First-principles data

Formula & Symmetry & Case & Theory & Remark & Result \\
\hline
AlGaSSe2 & Cc & - & r2SCAN & - & directionally averaged hole effective mass (harmonic mean) 1.189 mₑ; Voigt–Reuss–Hill shear modulus 22.53 GPa; VRH-averaged elastic modulus E 55.17 GPa; ΔH_mix relative to Ga₂SSe₂ (Imm2) and Al₂SSe₂ (Imm2) 2.750 meV per atom; Poisson's ratio (Hill) 0.224; longitudinal sound velocity v_l (polycrystalline) 4.021 km/s \\
CrAsS₄ & C2/m & - & rVV10 & - & volume 21 Å3/atom \\
Fe₅Rh & P3̄m1 & - & PBEsol & - & cell length a 4.049 Å; length of lattice vector c 4.974 Å \\
Sc3Rh4Cu & R-3m & (10-10) surface, 3.8 Å film & rev-vdW-DF2 & doubtful: it includes the strain energy of another functional's geometry & γ_surf 2.1 J/m^2 \\